Computed values

The P–Cd complex ($\mathrm{P_{N}}$–$\mathrm{Cd_{Ga}}$) in gallium(III) nitride (charge 0, spin 1/2, about Cs symmetry, nucleus: Ga with 3 N at 1.92 to 1.93 Å and 1 P at 2.23 Å, 2.23 Å from the atom with the most spin) was studied in DD-PBE0 on HSE06 geometries (remark: the isotropic part lacks core polarization), where its gallium-69 contact hyperfine constant equals -47.3 MHz and its ⁶⁹Ga anisotropic hyperfine parameter b (A∥ = a + 2b) equals 1.86 MHz. K on the Ga site ($\mathrm{K_{Ga}}$) in beta-gallia (charge +2, spin 2, on the Ga site with 4 O at a mean 1.84 Å, about C1 symmetry, nucleus: Ga with 6 O at 1.87 to 2.10 Å, 5.03 Å from the atom with the most spin) was studied in HSE06 (remark: a lower, rearranged state exists; the ground state is unsure; the isotropic part lacks core polarization), where its gallium-69 contact hyperfine constant equals -24.2 MHz and its ⁶⁹Ga anisotropic hyperfine parameter b (A∥ = a + 2b) equals -0.48 MHz.